{"compound": "CH3CHOH adsorbed on Ir(111) with a precoverage of 7.8 CO nm⁻²", "system": "1.03 nm² cell", "method": "r²SCAN+rVV10//rev-vdW-DF2", "remark": "the same calculation in rev-vdW-DF2 missed its lab check on clean surfaces; the layer rearranges into a higher form than its reference, and a lower one may exist", "ΔEf (vs. CH4(g), H2O(g), H2(g)) [eV]": 1.56, "coverage-induced change in adsorption energy from the clean surface (positive if weaker) [eV]": 0.45}
{"compound": "COOH adsorbed on Ru(0001) already carrying 11.8 F adatoms per square nanometre", "system": "1.02 nm² cell", "method": "optB88-vdW//rev-vdW-DF2", "remark": "the same calculation in rev-vdW-DF2 missed its lab check on clean surfaces", "ΔEf (vs. H2O(g), CH4(g), H2(g)) [eV]": 1.67, "coverage-induced change in adsorption energy from the clean surface (positive if weaker) [eV]": 0.71}